{"compound": "elementary step MoBr4* → MoBr3* + Br* on the Si termination of tetragonal MoSi2(112) at 5.6 nm⁻² I precoverage", "system": "periodic surface cell of 1.24 square nanometres", "method": "optB88-vdW//rev-vdW-DF2", "remark": "the same calculation in rev-vdW-DF2 missed its lab check on clean surfaces' barriers; the surface itself rearranges; the layer rearranges into a higher form than its reference, and a lower one may exist; the search may have missed a lower arrangement of the layer", "transition-state energy relative to the adsorbed reactant [eV]": 0.72, "transition-state level on the energy profile, with the gas-phase reactant as zero [eV]": 0.57, "E_TS(covered) − E_TS(clean), both relative to the gas phase [eV]": 3.49}
{"compound": "aqueous-phase scission of the indium–nitrogen bond in In(OH)F(H2O)-NHIn(OH)2(H2O) (a molecular model for InN) by HCl", "system": "pathway with the new ligand coordinating to the metal first, 3 additional explicit waters, preformed etchant complex at 1 mol/L", "method": "ωB97M-V/C-PCM//B3LYP-D4", "remark": "this method missed its lab check; the metal has fewer neighbors than in many solids, so may react far more easily than its film; the metal may hold too few waters; ωB97M-V's barriers on metals are below measured ones; forms with a further bridge, which can be much lower, were left out", "log10 of the reaction rate per bond in 1/s from the Eyring equation at 25 °C with the preassociated etchant complex at 1 M": 0.4}
{"compound": "bimolecular surface reaction of Al(CH3)3 and NiCl2 adsorbates to Al(CH3)3Cl and NiCl adsorbates on the (111) face of nickel", "method": "harmonic transition-state theory on RPBE//rev-vdW-DF2", "remark": "only an estimate, as no saddle converged", "log10(k_f/s⁻¹) at 200 °C, per site at unit coverages": 4.6, "log10(k_f/s⁻¹) at 300 °C, per site at unit coverages": 5.8, "log10(k_f/s⁻¹) at 400 °C, per site at unit coverages": 6.7}
{"compound": "ligand-exchange pathway from WHBr4 + AlH3 to WH2Br3 + AlH2Br in the gas phase", "method": "PBE0-D3(BJ)//ωB97X-D3(BJ)", "remark": "not checked against measurements; strong spin-orbit coupling is left out", "reaction enthalpy ΔH_r (298 K) [kJ mol⁻¹]": -76.8}